{"compound": "AsSbSTe2", "system": "sheet", "method": "DFT (PBE)", "remark": "doubtful", "electron affinity [eV]": 4.0}
{"compound": "GeSb2SeTe3", "system": "sheet, +1.2% in-plane uniaxial strain perpendicular to the shortest lattice vector", "method": "DFT-LDA", "remark": "doubtful", "electron affinity [eV]": 5.2}
{"compound": "GeCrTe3", "system": "sheet, +2.4% biaxial strain in its plane", "method": "DFT-LDA", "electron affinity [eV]": 4.9}
{"compound": "As2Se3", "system": "sheet", "method": "MS2", "electron affinity [eV]": 4.7}
{"compound": "BiSb5Se9", "system": "sheet, +1.6% in-plane uniaxial strain perpendicular to the shortest lattice vector", "method": "LAK", "electron affinity [eV]": 4.6}
{"compound": "ordered W0.5Mo0.5S2", "system": "sheet, isotropic in-plane strain of +1.5%", "method": "RPBE", "electron affinity [eV]": 4.2}
{"compound": "CdI2", "system": "sheet", "method": "DFT (PBE)", "electron affinity [eV]": 3.9}
{"compound": "WS2", "system": "sheet, isotropic in-plane strain of +4.8%", "method": "HSE06 hybrid DFT", "electron affinity [eV]": 4.5}
{"compound": "AlN", "system": "sheet", "method": "r2SCAN meta-GGA", "electron affinity [eV]": 2.1}
{"compound": "GeS", "system": "sheet, in-plane uniaxial ε = +2.4%, ⊥ shortest lattice translation, other dimensions kept constant", "method": "DFT-LDA", "electron affinity [eV]": 3.6}
{"compound": "ordered Mg0.5Cd0.5I1.25Cl0.75", "system": "sheet, isotropic in-plane strain of +1%", "method": "DFT (PBEsol)", "electron affinity [eV]": 4.0}
{"compound": "GaS", "system": "sheet, +6% uniaxial strain in its plane, at right angles to a shortest lattice vector", "method": "DFT (PBEsol)", "electron affinity [eV]": 4.1}
{"compound": "PbSnO2", "system": "sheet, +2% in-plane uniaxial strain perpendicular to the shortest lattice vector", "method": "optB88-vdW", "electron affinity [eV]": 2.5}
{"compound": "PtZrSSe3", "system": "sheet, isotropic in-plane strain of +1.5%", "method": "HSE06@PBE", "remark": "doubtful", "electron affinity [eV]": 4.6}
{"compound": "CdGeI4", "system": "sheet", "method": "PW91", "electron affinity [eV]": 3.9}
{"compound": "ordered InSe0.75S0.25", "system": "sheet", "method": "r2SCAN meta-GGA", "remark": "doubtful", "electron affinity [eV]": 4.3}
{"compound": "Sc2SeTe2", "system": "sheet", "method": "r2SCAN meta-GGA", "electron affinity [eV]": 4.9}
{"compound": "HfZrSn4S12", "system": "sheet, +4% uniaxial strain along a shortest lattice vector, other dimensions held", "method": "PBE0@PBE", "electron affinity [eV]": 5.0}
{"compound": "GeBiSbTe4", "system": "sheet, isotropic in-plane strain of +1%", "method": "HSE06@PBE", "remark": "doubtful", "electron affinity [eV]": 4.9}
{"compound": "H2CdO2", "system": "sheet", "method": "DFT (PBEsol)", "electron affinity [eV]": 2.1}
{"compound": "In2GaSe2S", "system": "sheet, +1.5% uniaxial strain along a shortest lattice vector", "method": "DFT (PBEsol)", "electron affinity [eV]": 4.5}
{"compound": "CoBr2", "system": "sheet, isotropic in-plane strain of +1.5%", "method": "DFT (PBE)", "electron affinity [eV]": 5.3}
{"compound": "SnSc2Se4", "system": "sheet", "method": "DFT (PBEsol)", "remark": "doubtful", "electron affinity [eV]": 5.2}
{"compound": "MoTe2", "system": "sheet", "method": "HSEsol", "electron affinity [eV]": 3.6}
{"compound": "HfSnS4", "system": "sheet", "method": "DFT (PBEsol)", "electron affinity [eV]": 6.3}
{"compound": "SbI3", "system": "sheet", "method": "HSE06@PBE", "electron affinity [eV]": 3.7}
{"compound": "ordered InSe0.5S0.5", "system": "sheet", "method": "PBE+D3", "remark": "doubtful", "electron affinity [eV]": 4.6}
{"compound": "ZrSn2S6", "system": "sheet", "method": "DFT (PBEsol)", "electron affinity [eV]": 5.7}
{"compound": "Sb2S3", "system": "sheet, uniaxially strained by -1.6% along a shortest lattice vector", "method": "PBE+D4", "electron affinity [eV]": 4.9}
{"compound": "SnS2", "system": "sheet, uniaxially strained by -0.8% along a shortest lattice vector", "method": "DFT (PBE)", "electron affinity [eV]": 5.3}
{"compound": "TlGaSSe", "system": "sheet", "method": "BLYP", "remark": "doubtful", "electron affinity [eV]": 4.7}
{"compound": "ordered Hg0.5Zn0.5Br2", "system": "sheet", "method": "HSE06@PBE", "electron affinity [eV]": 4.3}